Calculated properties

When the (10-11) surface of CaCdGe (P-62m) is calculated with r²SCAN, the E_surf is 0.90 J/m².

We ran r²SCAN+rVV10 on the (110) surface plane of AlMn₄V₃ (Im3̄m) and found that its E_surf is 2.42 J/m².

We ran r²SCAN+U on Cu2CoO4 (Fd-3m) and found that its mean free path at which the normalized cumulative κ_ph reaches 0.5 at room temperature in r²SCAN+U BTE calculations is 202.0 nm and its four-phonon contribution to the total scattering rate of heat-carrying phonons at room temperature (BTE, r2SCAN+U) is 4.0 %.

When the (001) surface of PrBi3Se6 (P21/m) is calculated with r²SCAN+rVV10, the E_surf is 0.40 J/m².

When 24R-SiC (R3m) is calculated with HSE06, the computed direct band gap is 3.80 eV. When SiC (cubic, F-43m) is measured, the smallest direct gap is 6.0 eV (300 K).

We ran r²SCAN on the (102) surface plane of ordered CaHg₀.₅Zn₀.₅S₂ (I4̄) and found that its E_surf is 0.47 J/m².

When GaY₃O (Pnma) is calculated with r²SCAN, the total magnetic moment per atom is 0.25 Bohr magnetons per atom.

We ran r²SCAN on the (001) surface of SrMgSn (Pnma) and found that its E_surf is 0.73 J/m².

When the (10-14) surface of pilsenite (Bi4Te3) (R-3m) is calculated with r²SCAN+rVV10, the vacuum work function is 4.38 eV.

We ran DD-RSH-CAM with spin-orbit coupling on ordered GaSb₀.₅As₀.₅ (I4̄2d) and found that its computed minimum direct energy gap less the fundamental gap with the dielectric-dependent range-separated hybrid DD-RSH-CAM is 0.00 eV.

When InAu₂Ca (P6₃/mmc) (wavelength: 633, thickness: 10) is calculated with r²SCAN, from the optical spectrum, the Drude plasma frequency is 5.60 eV.

When YHf3N4 (C2/m) is calculated with r²SCAN, the compression modulus is 249 GPa.

When WAg₂Se₄ (I4̄2m) is calculated with r²SCAN+rVV10, the total magnetic moment per atom is 0.00 Bohr magnetons per atom.

When Cu₂CaO₄ (I4₁/a) (temperature: 300) is calculated with Boltzmann equation in the hybrid HSE06, the orientationally averaged κ_ph at room temperature from the BTE with HSE06 force constants is 14.75 W/mK, the lattice thermal conductivity along the least conductive direction at room temperature (BTE, HSE06) is 12.80 W/mK, the max-to-min anisotropy ratio of the phonon thermal conductivity at room temperature from HSE06 BTE calculations is 1.46, the average phonon linewidth-to-frequency ratio at room temperature from the Boltzmann transport equation with HSE06 is 1.03 % and the coherence (tunnelling) conductivity normalised to total κ_L at room temperature (HSE06 + BTE) is 2.40 %.

We ran r²SCAN on the (110) surface plane of Sn₂Ga₃Ca₃O₁₂ (Ia3̄d) and found that its E_surf is 1.13 J/m².

When Sn₆Mn₆Ho (P6/mmm) is calculated with r²SCAN, the D_calc is 7.99 g/cm3, the decomposition energy (negative if stable) is 3 meV/atom and the density of states at the Fermi level is 0.52 per eV per atom.